Simulation summary

hexagonal LaHg3 in P6_3/mmc, r2SCAN structure | r²SCAN + Boltzmann transport with a constant mean free path (remark: not checked against measurements) | transverse orbital magnetoresistance Δρ/ρ (averaged over three axes, with field times mean free path at 100 T nm) 3.5 % | transverse orbital magnetoresistance Δρ/ρ (averaged over three axes, with field times mean free path at 1000 T nm) 79 % | longitudinal orbital magnetoresistance Δρ/ρ (averaged over three axes, with field times mean free path at 100 T nm) 1.8 % | longitudinal orbital magnetoresistance Δρ/ρ (averaged over three axes, with field times mean free path at 1000 T nm) 27 %
Sc3NiC4 in Immm, r2SCAN structure, axes a < b < c | PBEsol + Boltzmann transport with a constant mean free path (remark: not checked against measurements) | transverse orbital magnetoresistance Δρ/ρ (averaged over three axes, with field times mean free path at 100 T nm) 1.2 % | transverse orbital magnetoresistance Δρ/ρ (averaged over three axes, with field times mean free path at 1000 T nm) 42 % | longitudinal orbital magnetoresistance Δρ/ρ (averaged over three axes, with field times mean free path at 100 T nm) 0.33 % | longitudinal orbital magnetoresistance Δρ/ρ (averaged over three axes, with field times mean free path at 1000 T nm) 6.4 %
LuAlB4 in Cmmm, r2SCAN structure, axes c < a < b | LAK + Boltzmann transport with a constant mean free path (remark: not checked against measurements) | transverse orbital magnetoresistance Δρ/ρ (averaged over three axes, with field times mean free path at 100 T nm) 3.5 % | transverse orbital magnetoresistance Δρ/ρ (averaged over three axes, with field times mean free path at 1000 T nm) 63 % | longitudinal orbital magnetoresistance Δρ/ρ (averaged over three axes, with field times mean free path at 100 T nm) 1.9 % | longitudinal orbital magnetoresistance Δρ/ρ (averaged over three axes, with field times mean free path at 1000 T nm) 25 %
RhTe2 in Pa-3, r2SCAN structure | r²SCAN + Boltzmann transport with a constant mean free path (remark: not checked against measurements) | transverse orbital magnetoresistance Δρ/ρ (averaged over three axes, with field times mean free path at 100 T nm) 1.5 % | transverse orbital magnetoresistance Δρ/ρ (averaged over three axes, with field times mean free path at 1000 T nm) 40 % | longitudinal orbital magnetoresistance Δρ/ρ (averaged over three axes, with field times mean free path at 100 T nm) 0.91 % | longitudinal orbital magnetoresistance Δρ/ρ (averaged over three axes, with field times mean free path at 1000 T nm) 25 %
α-lanthanum, r2SCAN structure | HSE06 + Boltzmann transport with a constant mean free path (remark: not checked against measurements; the structure isn't fully relaxed; the lattice has imaginary phonons at 295 K in one or more functionals) | transverse orbital magnetoresistance Δρ/ρ (averaged over three axes, with field times mean free path at 100 T nm) 3.5 % | transverse orbital magnetoresistance Δρ/ρ (averaged over three axes, with field times mean free path at 1000 T nm) 53 % | longitudinal orbital magnetoresistance Δρ/ρ (averaged over three axes, with field times mean free path at 100 T nm) 1.9 % | longitudinal orbital magnetoresistance Δρ/ρ (averaged over three axes, with field times mean free path at 1000 T nm) 26 %
cubic Li2AuSn in F-43m, r2SCAN structure | r²SCAN + Boltzmann transport with a constant mean free path (remark: not checked against measurements) | transverse orbital magnetoresistance Δρ/ρ (averaged over three axes, with field times mean free path at 100 T nm) 0.67 % | transverse orbital magnetoresistance Δρ/ρ (averaged over three axes, with field times mean free path at 1000 T nm) 22 % | longitudinal orbital magnetoresistance Δρ/ρ (averaged over three axes, with field times mean free path at 100 T nm) 0.70 % | longitudinal orbital magnetoresistance Δρ/ρ (averaged over three axes, with field times mean free path at 1000 T nm) 18 %
LuPtAs in P63/mmc, r2SCAN structure | PBEsol + Boltzmann transport with a constant mean free path (remark: not checked against measurements) | transverse orbital magnetoresistance Δρ/ρ (averaged over three axes, with field times mean free path at 100 T nm) 0.78 % | transverse orbital magnetoresistance Δρ/ρ (averaged over three axes, with field times mean free path at 1000 T nm) 20 % | longitudinal orbital magnetoresistance Δρ/ρ (averaged over three axes, with field times mean free path at 100 T nm) 0.38 % | longitudinal orbital magnetoresistance Δρ/ρ (averaged over three axes, with field times mean free path at 1000 T nm) 5.7 %
orthorhombic HfNiP in Pnma, r2SCAN structure, axes b < a < c | LAK + Boltzmann transport with a constant mean free path (remark: not checked against measurements) | transverse orbital magnetoresistance Δρ/ρ (averaged over three axes, with field times mean free path at 100 T nm) 2.2 % | transverse orbital magnetoresistance Δρ/ρ (averaged over three axes, with field times mean free path at 1000 T nm) 51 % | longitudinal orbital magnetoresistance Δρ/ρ (averaged over three axes, with field times mean free path at 100 T nm) 1.3 % | longitudinal orbital magnetoresistance Δρ/ρ (averaged over three axes, with field times mean free path at 1000 T nm) 27 %